Calculated properties

- otherwise clean Si(001)-2×1, with one Ge atom in the nearest like top site that isn't bonded to the site, reaction SiH2* → SiH* + H* (decomposition of an adsorbed fragment; the group's H moves to a surface Si atom that is two bonds from its site) bridging the two atoms of one dimer (Si and Si), 2.36 nm² cell: r2SCAN+rVV10 (remark: the path was followed in a higher electronic state) H-Si bond length of the newly formed bond in the product 1.49 Å
- a single Ru adatom at an A step (with a square microfacet) of Ru(0001): RPBE (remark: the same calculation in r2SCAN+rVV10 missed its lab check on metal adatoms) ΔE_ads at the bottom of the step, from the free atom (negative for exothermic adsorption) -5.701 eV
- 4-atom Mn cluster on single-layer hexagonal BN, unreacted with the surface: HSE06+D3(BJ)//r2SCAN+rVV10 (remark: the same calculation in r2SCAN+rVV10 missed its lab check; the flat form may be barely stable, or a saddle; its magnetic state differs between methods) energy of the heaped or upright form less the flat-lying form -0.73 eV
- corundum (Al2O3), Ru-for-Al substitution, net spin 3 μB at charge +2 and 2 μB at charge +1: DD-r2SCAN + one-dimensional multiphonon theory with HSE06 coupling (remark: depends on where the coupling is taken; such values missed their lab check badly, and real capture can be far faster) direct NMP hole capture cross section, 300 K, charge state +1 7e-22 cm²
- rutile polymorph of TiO2, (110) film clamped to the lattice of SnO2, space group Ima2: HSE06 on r2SCAN+rVV10 geometries (remark: not checked against measurements) calculated electronic band gap 3.6 eV
- wurtzite-type GaN with zinc substituted on 16.7% and titanium on 16.7% of the cation sites, stress-free, one quasi-random Ga32Zn8Ti8N48 cell, uniform polarization reversal through the layered hexagonal structure: DFT (PBEsol) (remark: not checked against measurements) activation barrier for ferroelectric switching 286.9 meV per formula unit, energy of the switched state relative to the initial state, with the dopant sites unchanged -0.6 meV per formula unit, spontaneous polarisation along c, taken as half the switched charge 130.0 μC/cm²
- thermal ALD of Ni2Si on Ni-terminated δ-Ni2Si(100) (axes b < a < c) from Ni(CH2CHCH2)Cp, then SiH3Cl, doses: 10 Pa for 2 s then 100 Pa for 10 s, with 5 s purges: a mean-field microkinetic model on r2SCAN+rVV10//rev-vdW-DF2 (worse than guessing on published processes) (remark: this model missed its lab check; growth from the precursor alone may be false; the precursor already loosens a ligand as it lands; the model has no sink for the precursor's carbon, so any that stays limits growth; saturation is unsure, as dense layers rebuild the surface; no growth of Ni2Si, with solid SiC favoured; that may be false, as this functional puts deposition too far uphill) net GPC (Ni, 100 °C) 0.00 atoms/nm², net GPC (Si, 100 °C) 0.00 atoms/nm², net GPC (Ni, 300 °C) 0.00 atoms/nm², net GPC (Si, 300 °C) 0.00 atoms/nm², net GPC (Ni, 400 °C) 0.00 atoms/nm², net GPC (Si, 400 °C) 0.00 atoms/nm²
- Si in place of one W atom 1.2 Å below the Si-terminated tetragonal WSi2(112) surface, Si relaxes off the site: rev-vdW-DF2 (remark: this method missed its lab check on pure metals) ΔE_sub (Si from Si(s), W to W(s)) 2.66 eV, seg. energy (ref. like site at depth 5.1 Å, negative favors this site) -0.84 eV
- vapor-phase elimination of atomic Br from IrOBr2 to give IrOBr: CCSD(T)//ωB97X-D3(BJ) (remark: not checked against measurements; some of this molecule's thresholds have a large triples correction; includes a large, rough spin-orbit shift; spin-contaminated) D_0 2.42 eV
- MnP-type NiSi with Mn substituted on Ni sites at the (110) twin boundary, one solute atom per 0.68 nm²: RPBE (remark: not checked against measurements; the fracture surfaces are metastable) Rice-Wang ΔW_sep per solute, most favorable free-surface site on either side of the fracture (< 0 embrittling) 0.43 eV
- transformation of HF plus Si(GeH3)3(OSiH3) into SiF(GeH3)2(OSiH3) plus GeH4 under aqueous conditions, undissociated molecules at 1 mol/L in pure water, no explicit solvent: ωB97M-V/SMD//B3LYP-D4 (remark: checked against only a few measurements; the continuum hydrates HF too weakly) Gibbs free energy change for the reaction at 25 °C -119.1 kJ/mol, electronic energy change of the reaction -108.9 kJ/mol
- HfO2 (space group Pca21), Pd on Hf's site: HSE06 hybrid DFT closest palladium–oxygen distance, charge state +2 1.92 Å, Pd dopant offset from the lattice site at q = +2 0.50 Å, closest palladium–oxygen distance, charge state +1 1.94 Å, Pd dopant offset from the lattice site at q = +1 0.37 Å, closest palladium–oxygen distance, charge state 0 1.96 Å, Pd dopant offset from the lattice site at q = 0 0.33 Å
- vacancy of Pb at the head-to-tail 90° domain wall on (101) in tetragonal PbTiO3, charge -2, defect at (0, 0, 0) of the non-polar parent's cell, one defect per 89 Å² of wall: r2SCAN+rVV10 (remark: not checked against measurements; the periodic cell distorts the wall's potential step; uncorrected for its images' field, which can attract the wall) defect binding energy at the domain wall, where positive values favor binding 0.090 eV, magnitude of the defect energy difference between the two domains 0.002 eV
- wurtzite ZnO (space group P63mc), Si on Zn's site, charge +2, no free-carrier scattering, 1e20 defects/cm³: PBEsol (partly with r2SCAN force constants) + T-matrix and Boltzmann transport (remark: the same calculation in r2SCAN missed its lab check on dopants that give free carriers; the longest shear waves are probably too slow) average defect scattering rate of 0.5 THz phonons from mass contrast alone 0.0040 ns⁻¹, average defect scattering rate of 1 THz phonons from mass contrast alone 0.059 ns⁻¹
- MgO (space group Fm-3m), Ni-for-Mg substitution, neutral, 2 unpaired electrons, 1e20 defects/cm³: r2SCAN + T-matrix and Boltzmann transport (remark: this method missed its lab check; leaves out scattering by the defect's spin or reorientation) decrease in the lattice contribution to the thermal conductivity at 300 K 15 %, Δ(1/κ) at 300 K 3.2 m K/kW
- gas-phase reaction RuI4 → RuI3 + I: a collision-limit estimate on PBE0-D3(BJ) (remark: not checked against measurements) upper limit of log10 k∞ (k∞ in s⁻¹) at 200 °C 0.2, upper limit of log10 k∞ (k∞ in s⁻¹) at 300 °C 3.4, upper limit of log10 k∞ (k∞ in s⁻¹) at 400 °C 5.6
- reaction NH3* + O* → NH2* + OH* on Si-terminated NbSi2(10-12): harmonic transition-state theory on optB88-vdW//rev-vdW-DF2 (remark: the same calculation in rev-vdW-DF2 missed its lab check on barriers; the barrier may be too low, as DFT didn't follow the whole path) log10 of the reverse rate constant in s⁻¹ at 300 °C, per site at unit coverages 6.2
- single Na atom on free-standing monolayer 1H-WS2 with one S of the top layer substituted by O, at the transition state for passing through: r2SCAN+rVV10 minimum Na–S distance 2.39 Å, sheet deformation energy 7.59 eV
- extra Ru atom in phosphosilicate glass with one P to eight Si, mean over cells' lowest sites: r2SCAN+rVV10 on r2SCAN geometries (remark: not checked against measurements; the glass is a bond-switching model) charge-state transition level (+/2+) referenced to the VBM 1.69 eV, charge-state transition level (0/+) referenced to the VBM 2.87 eV, charge-state transition level (-/0) referenced to the VBM 4.03 eV
- wurtzite-type Al0.67Sc0.33N with magnesium substituted on 8.33% and hafnium on 8.33% of the cation sites, stress-free, one quasi-random Al24Sc16Hf4Mg4N48 cell: r2SCAN+rVV10 average effective coordination number of Al 3.9, mean bond length around Al 1.909 Å, average effective coordination number of Sc 4.0, mean bond length around Sc 2.088 Å, average effective coordination number of Hf 4.1, mean bond length around Hf 2.059 Å
- Si-N bond breaking by H2O (aqueous, Si3N4 cluster model Si(NH2)(OH)2-NHSiH3), 3 further explicit waters, in pure water, associative path: ωB97M-V/SMD//B3LYP-D4 (remark: this method missed its lab check) Gibbs free energy of association of the separated reactants into the reactant complex at 25 °C 20.7 kJ/mol, free energy of TS1 with respect to the isolated reactants at 25 °C (Si–O formation with 2 H transfers) 53.8 kJ/mol, G(first intermediate, adduct) − G(separated reactants) at 25 °C -10.0 kJ/mol, G_rel of the 2nd TS (H transfer, 25 °C, reference: reactants at infinite separation) 34.6 kJ/mol, Gibbs free energy of the second intermediate (adduct) relative to the separated reactants at 25 °C 33.2 kJ/mol, Gibbs energy ΔG at 25 °C of the third intermediate (an adduct) referenced to infinitely separated reactants 16.4 kJ/mol
- CH3C(CH)NH/NiAl(110) with mixed Al/Ni termination: optB88-vdW//rev-vdW-DF2 (remark: the same calculation in rev-vdW-DF2 missed its lab check) formation energy (gas-phase references: CH4, NH3, H2) 2.57 eV
- gaseous WI5⁻, triplet, anion of: tungsten pentaiodide: r2SCAN-D4//ωB97X-D3(BJ) (remark: the singlet is spin-contaminated, so the true gap is probably about twice this) singlet–triplet electronic energy gap (E_S − E_T) 0.32 eV
- the aqueous cleavage of the Ge-Sn bond of Ge(OH)3-SnH3 (a cluster model of GeSn) by HF2⁻, 3 further explicit waters, etchant at 1 mol/L, associative path: ωB97M-V/SMD//B3LYP-D4 (remark: this method missed its lab check) ΔG‡ component at 25 °C from the electronic energy in vacuum -106.3 kJ/mol, continuum solvation correction ΔΔG_solv to the free-energy barrier at 25 °C 149.3 kJ/mol, zero-point energy contribution to the Gibbs free energy of activation at 25 °C 9.0 kJ/mol, thermal enthalpy term ΔH‡_therm of the Gibbs energy of activation at 25 °C -3.4 kJ/mol, ΔG‡ − ΔH‡ at 25 °C (entropic term, −TΔS‡) 61.2 kJ/mol